LaScPt2Zn (I-4m2) | r²SCAN | hyperbolic spectral bandwidth Δ(ħω): 0.00 eV | avg. Im ε_inter for λ from 800 to 2500 nm: 39
TiPd12Cu3 (P4/mmm) | r²SCAN | hyperbolic spectral bandwidth Δ(ħω): 0.00 eV | avg. Im ε_inter for λ from 800 to 2500 nm: 65
Zr4NiCu (I422) | r²SCAN | hyperbolic spectral bandwidth Δ(ħω): 0.00 eV | avg. Im ε_inter for λ from 800 to 2500 nm: 64
HoGa6 (P4/nbm) | r²SCAN | hyperbolic spectral bandwidth Δ(ħω): 0.00 eV | avg. Im ε_inter for λ from 800 to 2500 nm: 42
Mg10ZnIn6 (P-31m) | r²SCAN | hyperbolic spectral bandwidth Δ(ħω): 0.00 eV | avg. Im ε_inter for λ from 800 to 2500 nm: 63
ScCu8 (I4/mmm) | r²SCAN | hyperbolic spectral bandwidth Δ(ħω): 0.00 eV | avg. Im ε_inter for λ from 800 to 2500 nm: 47
Sc2RhPt (P4/mmm) | r²SCAN | hyperbolic spectral bandwidth Δ(ħω): 0.00 eV | avg. Im ε_inter for λ from 800 to 2500 nm: 22
BaCaLa2Ni (P4/mmm) | r²SCAN | hyperbolic spectral bandwidth Δ(ħω): 0.00 eV | avg. Im ε_inter for λ from 800 to 2500 nm: 34